YTi2S4I (space group P4/mmm); PET-OMAD-S (machine-learned potential); Hill-averaged shear modulus G_H 27.64 GPa; Hill-averaged Young's modulus 71.95 GPa; stiffness matrix element C11 160.6 GPa; stiffness matrix element C12 59.99 GPa; stiffness matrix element C13 17.93 GPa; stiffness matrix element C33 79.64 GPa
BaAlAs2O8 (space group P-3m1); MACE-MPA-0 (machine-learned potential); Hill-averaged shear modulus G_H 28.93 GPa; Hill-averaged Young's modulus 76.10 GPa; stiffness matrix element C11 142.2 GPa; stiffness matrix element C12 69.05 GPa; stiffness matrix element C13 35.42 GPa; stiffness matrix element C33 86.56 GPa